{"compound": "Mn3Si2Te6", "space_group": "P-31c", "method": "DFT-r2SCAN", "enthalpy of formation [eV/atom]": -0.4}